First-principles data

| formula | symmetry | theory | net magnetization [μ_B/atom] |
|---|---|---|---|
| Gd1 Nd1 O2 | #166 | hybrid DFT (HSE06) | 2.6 |
| Fe1 Mn2 Si1 | #139 | DFT (LDA) | 0.5 |